Calculated properties

zinc-blende GaAs, Cl(As) defect, spin-polarized, total moment 1 μB at charge state +1 and 0 μB at charge state 0 / DFT-HSE06 (remark: one charge is never the lowest (negative U); one vibration describes it poorly; such values missed their lab check) / effective phonon frequency ħΩ for charge state +1 in the +1/0 configuration coordinate diagram 11 meV / Huang-Rhys parameter for charge state 0, from the relaxed geometry of charge state +1 43 / effective phonon frequency ħΩ for charge state 0 in the +1/0 configuration coordinate diagram 16 meV
diamond cubic Si (Fd-3m), Zn on Si's site next to interstitial Na, net spin 1 μB at charge 0 and 0 μB at charge -1 / DD-r2SCAN + one-dimensional multiphonon theory with HSE06 coupling (remark: from an extrapolated curve; other routes probably dominate; such values missed their lab check badly, and real capture can be far faster) / electron-capture cross section of the 0 charge state at 300 K, direct multiphonon process 6.6e-21 cm²
Mg+Ge co-substituted rocksalt GaN (cation-site fractions: 12.5% Mg, 12.5% Ge), fully relaxed Ga36Mg6Ge6N48 supercell, one special quasi-random structure / DFT-PBEsol (remark: not checked against measurements) / lattice constant a 4.229 Å
GaN(10-10) surface with one NH2 bonded to each topmost Ga atom and one H to each topmost N atom, reaction N-GaMe2* + NH3 + NH3 → N-GaMe(NH2)* + CH4 + NH3 (co-reactant's ligand exchange; following N-H* + GaMe3 → N-GaMe2* + CH4; the grafted Ga is bonded to one N and one NH2 of the surface), A_cell = 0.99 nm² / HSE06-D3(BJ)//r2SCAN+rVV10 / E_LUMO of the reacted slab vs. vacuum (any gas-phase product removed) -2.18 eV
substitutional Zr impurity at a lattice site 4.7 Å beneath the (111) surface of Al / rev-vdW-DF2 (remark: this method missed its lab check on pure metals) / ΔE_sub (Zr from Zr(s), Al to Al(s)) -1.39 eV
amorphous InGaZnO4 surface with 6.9 OH groups per nm², band of the bend of OH bonded to Ga and In (the higher in wavenumber of 2 such; one mode per cell) at the reacting site before the step O-ZrCl3* + H2O → O-ZrCl2(OH)* + HCl (earlier: ZrCl4 binds at O-H and loses Cl as HCl), 1.2 nm² per periodic cell / r2SCAN+rVV10 (remark: such values missed their lab check in r2SCAN+rVV10; one small patch, and a learned potential made the glass; other bonds also changed, which the equation doesn't show) / wave number (harmonic) 1084 cm⁻¹ / harmonic wavenumber after deuteration (H → D) 797 cm⁻¹
AlSc (#221), Nb diffusion by exchange with a vacancy, Sc-substitutional, in a pair with V_Sc, rich limits at Δμi = 0 or zero vacancy formation energy, whichever is reached first, without other compounds / PBEsol on r2SCAN geometries (remark: the same calculation in r2SCAN missed its lab check; the whole cell distorts, so it may depend on the cell's size; diffusion in real samples may be far faster) / activation energy of diffusion with equilibrium vacancies, Sc-rich 2.96 eV / activation energy of diffusion with equilibrium vacancies, Al-rich 2.03 eV
gaseous InMe2Ph, name: dimethyl(phenyl)indium / binary-encounter-Bethe (BEB) theory on G0W0 levels//ωB97X-D3(BJ) (remark: not checked against measurements) / ⟨σ_ion v⟩ for Maxwellian electrons at kT_e = 2 eV 9.8e-16 m³/s / ⟨σ_ion v⟩ for Maxwellian electrons at kT_e = 3 eV 6.9e-15 m³/s / ⟨σ_ion v⟩ for Maxwellian electrons at kT_e = 5 eV 4e-14 m³/s / ⟨σ_ion v⟩ for Maxwellian electrons at kT_e = 10 eV 1.9e-13 m³/s
reaction CH3OH* → CH3* + OH* on Ru(0001) precovered with 2.9 tmm per nm², 1.02 nm² cell, tmm: trimethylenemethane / optB88-vdW//rev-vdW-DF2 (remark: the same calculation in rev-vdW-DF2 missed its lab check on clean surfaces' barriers; a lower path, on which other bonds change too, may exist; only an estimate, as no saddle converged) / barrier height from the adsorbed reactant to the transition state 1.88 eV / activation energy of the reverse reaction from the separately adsorbed products 2.25 eV / transition-state level on the energy profile, with the gas-phase reactant as zero 1.55 eV
wurtzite-phase ZnO (10-10) surface without adsorbates, etch step NF3(g) → F (on 1 Zn) + F (on 2 Zn) + NF (on 1 O), with the surface's Zn-O formed, and Zn-O parted (NF3 breaking its N-F bond), A_cell = 1.34 nm² / r2SCAN+rVV10 / μ⊥(products adsorbed) − μ⊥(initial surface) per cell, positive toward the vacuum -0.50 e Å
adsorbate-free monoclinic HfO2(001) surface, ordered monolayer of the carboxylic acid C12H24O3 (R-COOH → RCOO* + H*, R = 11-hydroxyundecyl, H* on a surface anion), Γ = 3.79 molecules nm⁻², 1/cell / rev-vdW-DF2 (remark: this kind of calculation missed its lab check; includes a rearrangement of the surface) / ML thickness (top atom of uncoated substrate to top atom of film, leaving out H) 11.0 Å
clean (110) surface of InP, etch step COF2(g) → COF (on 1 P) + F (on 1 In) (COF2 breaking its C-F bond), 1.47 nm² slab cell / HSE06-D3(BJ)//r2SCAN+rVV10 (remark: not checked against measurements; the path starts from an adduct; the saddle covers only a later part of the step) / E(TS) − E(adsorbed state) 0.13 eV / energy of the TS referenced to the separated reactants -0.37 eV / maximum energy climb along the reaction path, from any state to a later one 0.13 eV
Mo (#229), pair of substitutional Al and Cl atoms on the Mo sublattice, supercell with 108 lattice sites / PBEsol on rescaled r2SCAN geometries (remark: the same calculation in r2SCAN missed its lab check on indium's pairs in Cu and Ag; may not be converged with the k-mesh) / binding energy Eb in the most energetically favorable arrangement identified (positive values indicate attraction) 0.036 eV
amorphous oxide of Ga and Zn in the atomic ratio 1:2, O atom (bonded to 1 Ga and 2 Zn; 2.96 Å from the defect) at an O vacancy holding one H (charge -1; as H on metal; the missing O was bonded to 1 Ga and 3 Zn; nearest metals Zn at 1.8 Å, Zn at 1.9 Å, Zn at 1.9 Å, Ga at 2.3 Å and Zn at 3.2 Å) / DFT-r2SCAN (remark: not checked against measurements; a learned potential made the glass; metals trap two of the electrons, and in HSE06 such forms are almost never as stable as charge +1; without the cell's charged background, about 0.2 eV higher per unit of positive charge; with the core hole its sign may differ) / initial-state O 1s binding energy relative to the average for oxygen in the defect-free film -0.54 eV / initial-state chemical shift of the O 1s XPS binding energy from the same atom's defect-free value -0.14 eV
clean (110) surface of GaP, etch step *GaF2 + HF(g) → *GaF2-F + H (on 1 P), where F is shared with Ga (HF splitting its H-F bond; once the site has reacted with 2 HF), 1.25 nm² slab cell / transition-state theory on ωB97M-V//r2SCAN+rVV10 (remark: not checked against measurements; a barrierless path may exist) / lg(k/s⁻¹) at 25 °C, reactant state an intermediate 4.2 / lg(k/s⁻¹) at 250 °C, reactant state an intermediate 7.7 / lg(k/s⁻¹) at 600 °C, reactant state an intermediate 9.6
amorphous In-Ga-Zn oxide (In:Ga:Zn = 2:1:1), Zn atom (bonded to 4 O; 3.91 Å from the defect) at an O vacancy (charge 0; the missing O was bonded to 1 In and 2 Ga; nearest metals In at 1.6 Å, Ga at 1.7 Å, Ga at 2.2 Å, Zn at 3.4 Å and Zn at 3.5 Å) / LAK on r2SCAN geometries (remark: such values missed their lab check; a learned potential made the glass) / zinc-67 quadrupolar coupling C_Q -19.1 MHz
clean monoclinic ZrO2(-111) slab, surface Zr atom (bonded to 6 O, and to Br of the adsorbate; 1.1 Å below the adsorbate-free surface's top heavy atom) beside intact adsorbed HBr, adsorbate coverage of 0.75 per nm² / HSE06 ΔSCF on r2SCAN+rVV10 geometries (remark: its lab check passed, but had no case like this; at best metastable, as a reacted form is lower; less sure for a transition metal in a compound) / binding energy offset of the zirconium 3d5/2 photoemission peak from the substrate's own peak 0.21 eV
intergranular Si in bcc W (Σ19 (116)[1-10] symmetric tilt boundary), boundary loaded with 1.62 solute atoms per nm² / DFT-r2SCAN (remark: this method missed its lab check) / segregation energy at the most favorable segregation site, referenced to the lowest-energy bulk W site (negative means segregation is favorable) -2.26 eV
hydroxylated α-cristobalite SiO2(101) (single silanols, 4.9 OH/nm²), O atom (bonded to C and Al; accepting an H bond from O; one of 2 alike) of intact adsorbed Al(OEt)3, adsorbate coverage of 0.61 per nm² / HSE06 ΔSCF on r2SCAN+rVV10 geometries (remark: its lab check passed, but had no case like this) / O 1s core-level binding energy (CLBE, from the surface's pre-adsorption vacuum level, aligned to one measured peak) 536.74 eV / binding energy offset of the oxygen 1s photoemission peak from the substrate's own peak -1.21 eV
amorphous multicomponent oxide with In, Ga and Zn cations in a mole ratio of 1:4:1, O atom (neighbours Ga at 1.90 Å (which has 4 O), Ga at 1.92 Å (4 O), In at 2.08 Å (4 O); 2.44 Å from the defect) at an O vacancy (charge 0; the missing O was bonded to 3 Ga; nearest metals Ga at 1.4 Å, Ga at 1.7 Å, Ga at 2.0 Å, Ga at 3.3 Å and Ga at 3.7 Å) / LAK ΔSCF on r2SCAN geometries (remark: not checked against measurements; a learned potential made the glass; includes a lasting rearrangement of the glass) / core-electron binding energy shift ΔCEBE of O 1s from the O mean in the defect-free film 0.58 eV
amorphous In-Ga oxide (In:Ga = 1:5), O atom (of those within 4 Å) whose 1s level changes most at an O vacancy (charge 0) / LAK with a full core hole on r2SCAN geometries (remark: such values missed their lab check; a learned potential made the glass; some sites include a lasting rearrangement of the glass) / O K-edge XANES onset-energy shift relative to the defect-free host at the same atom, averaged over the 4 sites coordinated by 2 Ga -1.01 eV / O K-edge XANES onset-energy shift relative to the defect-free host at the same atom, averaged over the 15 sites coordinated by 3 Ga -0.27 eV / ΔE_onset at the O K absorption edge (same atom, with defect minus without), mean over the 11 sites with 1 In + 2 Ga coordination -0.30 eV / first-moment (centroid) shift ΔE of the O K-edge absorption versus the same atom in the defect-free host, mean for 32 sites -0.02 eV / change in centroid energy of an atom's O K-edge absorption on introducing the defect, lowest of 32 sites -0.67 eV / ΔE_centroid (O K-edge XAS, same atom with defect minus without, max over 32 sites) 0.45 eV
O/TiN(111) (1 ML in bulk-continuation N sites, 1/3 of the O present as OH), N atom (in C12H35HfN4; bonded to H, 2 C and Hf; donating an H bond to O; one of 3 alike) of reacted Hf(NEtMe)4 (turned into C12H35HfN4 (with H3 from the slab, on O)), adsorbate coverage of 0.62 per nm² / r2SCAN ΔSCF on r2SCAN+rVV10 geometries (remark: not checked against measurements; an idealized termination; other products may be lower; the hole is probably overscreened in this small cell) / core-level N 1s binding-energy shift (relative to N bonded to 2 C and Hf in gaseous Hf(NEtMe)4, after adding the adsorbate-free surface's work function) 1.61 eV / final-state (screening) part of the N 1s shift (relative to N bonded to 2 C and Hf in gaseous Hf(NEtMe)4, after adding the adsorbate-free surface's work function) -1.22 eV
gaseous NbF5(NCMe), name: (acetonitrile)pentafluoroniobium / ωB97M-V//ωB97X-D3(BJ) / cation energy change on optimisation from the neutral molecule's geometry (cation isomerises) -1.81 eV / anion total energy change from the neutral's equilibrium geometry to its own (a weakly bound complex of fragments) -1.12 eV
amorphous multicomponent oxide with In, Ga and Zn cations in a mole ratio of 10:1:1, In atom (with a share of the trapped electrons; neighbours O at 2.25, 2.26, 2.26 and 2.36 Å; nearest metal Zn at 3.04 Å; 1.9 Å from the defect) at an O vacancy with one H 2.6 Å away (charge -1; as H on metal; the missing O was bonded to 3 In; the metals nearest to the vacant site are In at 1.9 Å, In at 2.2 Å, In at 2.3 Å, In at 2.9 Å and Zn at 3.2 Å) / LAK ΔSCF on r2SCAN geometries (remark: not checked against measurements; a learned potential made the glass; it may ionize in a larger cell; metals trap two of the electrons, and in HSE06 such forms are almost never as stable as charge +1; without the cell's charged background, about 0.2 eV higher per unit of positive charge) / core-electron binding energy shift ΔCEBE of In 3d from the In mean in the defect-free film -0.11 eV